Computed values

At the TASK level, indium interstitial close to the amorphous HfO2/amorphous InGaZn4O7 interface (6.0 Å into the amorphous HfO2 from interface 1, bonded to 6 O at charge +3, bonded to 1 Hf + 3 O at charge +1) (remark: one site in one model; one charge is only metastable; the same calculation in HSE06 missed its lab check) shows a trap energy ET − EV for the +3/+1 transition, with respect to the a-InGaZn4O7 valence band of 3.06 eV. According to TASK, gallium interstitial close to the amorphous Al2O3/amorphous InGaZn4O7 interface (0.2 Å into amorphous Al2O3 from interface 1, bonded to 4 O at charge +3 and to 3 O + 2 Zn at charge +1) (remark: one site in one model; includes a wider rearrangement of the stack; the defect moves or rebonds away from this site; not converged with the cell's size; its depth differs with its charge; the same calculation in HSE06 missed its lab check) has a trap energy ET − EV for the +3/+1 transition, with respect to the a-InGaZn4O7 valence band of 1.95 eV.